Calculated properties

formula, case, theory, remark, "lower bound on log10 of the ratio of uptake rates, Ru(0001) to SiOCH, at 150 °C", "lower bound on log10 of the ratio of uptake rates, Ru(0001) to SiOCH, at 250 °C", "lower bound on log10 of the ratio of uptake rates, Ru(0001) to SiOCH, at 350 °C", "log10(uptake rate on Ru(0001) / uptake rate on SiOCH) at 150 °C, upper limit", "log10(uptake rate on Ru(0001) / uptake rate on SiOCH) at 250 °C, upper limit", "log10(uptake rate on Ru(0001) / uptake rate on SiOCH) at 350 °C, upper limit"
"bare Ru(0001) versus methylated amorphous SiO2 (a model of SiOCH), with 2.8 Si-CH3 and 1.4 OH per nm²", "initial uptake of (benzene)(1,3-cyclohexadiene)ruthenium after the inhibitor (dimethylamino)trimethylsilane (100 Pa; a layer with a one-molecule gap in each cell wherever it stays, which leaves SiOCH with none), precursor at 10 Pa", transition-state theory on optB88-vdW//r2SCAN+rVV10 (no better than guessing on published processes), "r2SCAN+rVV10 missed its lab check on sticking probabilities; first steps on ideal surfaces, not a film's selectivity; one patch of a glass that a learned potential made; the limits are for a further step that takes 1 s or no time; the slab may have a lower form; this approach missed its lab check on selectivity; uptake on Ru(0001) may be too high; uptake on SiOCH may be too low", 7.2, 7.1, 6.9, 10.0, 11.8, 13.1